Simulation summary

Formula, Case, Functional, Remark, Mean ICOHP for F-Si pairs where the added F binds to 1 Si [eV], "ICOBI bond index of the F–Si bonds, averaged over added F with Si coordination number 1"
"β-Si3N4(10-10) (4.5 NH2 nm⁻², 4.5 NH nm⁻²) covered with 1.5 nm⁻² of adsorbed HF", cell area 1.32 nm², r2SCAN+rVV10, from a provisional projection, -8.21, 0.59